First-principles data

Cs2La2SSe3 (space group P3m1), +1.5% biaxial strain in the (0001) plane, other dimensions held by PBEsol → energy relative to the unstrained cell 3.970 meV/atom, mean in-plane stress, positive in tension 1.216 GPa
CNNbTa (space group Pmma) by AM05 → calculated band gap 0.00 eV
SSb (space group P-3m1) by LDA → volume 23.9 Å³/atom
CsCl-type CoSi (space group Pm-3m) by r2SCAN+SOC → density of states within about 0.2 eV of the Fermi level 0.528 states/eV per atom, largest spin moment on one atom 0.933 μB, largest orbital moment on one atom, in size 0.017 μB
CuGe₃NiO₈ (space group Cm), biaxially strained by -0.75% in the (100) plane by PET-OMat-S (machine-learned potential) → lowest optical phonon at the zone centre (negative if imaginary) 137.2 cm⁻¹
In₂NiZr₆ (space group P-62m) by SevenNet-l3i5 (machine-learned potential) → elastic constant C44 31.16 GPa, Poisson's ratio (Hill average) 0.384, longitudinal speed of sound in a polycrystal 4.206 km/s, transverse speed of sound in a polycrystal 1.823 km/s, elastic Debye temperature 219.4 K
Ir₃Ni₂ (space group C2/m) by HISS → density of states within about 0.2 eV of the Fermi level 0.538 states/eV per atom
CaMgGa2Al (space group I-4m2) by MACE-MPA-0 (machine-learned potential) → shear modulus (Hill average) 28.92 GPa, Young's modulus (Hill average) 72.48 GPa, elastic constant C11 79.99 GPa, elastic constant C12 31.00 GPa, elastic constant C13 31.80 GPa, elastic constant C33 92.29 GPa
3R-InSe by HSE06+D3(BJ) → calculated band gap 1.15 eV; vs experiment: band gap = 1.32 eV (rhombohedral, indirect)
ordered W₀.₅Mo₀.₅O₃ (space group R3m), under uniaxial strain of +2% in the [0001] direction by mBEEF → energy relative to the unstrained cell 2.114 meV/atom, uniaxial stress, positive in tension 2.679 GPa
HPSr (space group R3m) by PBEsol+D3 → elastic Debye temperature 339.9 K
Al₂Cu₃Ru (space group Cmmm), using the NiCu₃Al₂ cell parameters by PBEsol (remark: without LO-TO splitting) → highest zone-center phonon frequency 374 cm-1
GeO₈SiSn₂ (space group I-4m2) by LDA → bulk modulus 202 GPa
Ca2CoO3 (space group P-3m1) by r2SCAN+rVV10 (remark: doubtful: the run may have ended in a false, metastable or unconverged electronic or spin state) → formation energy -2.46 eV/atom
HfLi₂P₂ (space group P-3m1) by HSE06 (remark: without LO-TO splitting) → highest zone-center phonon frequency 432 cm-1
Li₃NaS₄Sr₂ (space group Cm) by PET-MAD-S 1.6 (machine-learned potential) → bulk modulus 45 GPa